Simulation summary

crystal  system  functional  d_Ti-Si (new bond, product state) [Å]  d_Br-Si (new bond, product state) [Å]
2×1-reconstructed Si(100) with both atoms of each dimer terminated by one H apiece  reaction TiBr4 → TiBr3* + Br* (opening one of the surface's Si-Si bonds), 1.18 nm² cell  r²SCAN+rVV10  2.59  2.24